{"compound": "CoSnF6", "space_group": "R-3", "method": "HSE06", "largest single-site spin moment (m_max) [Bohr magnetons]": 2.754}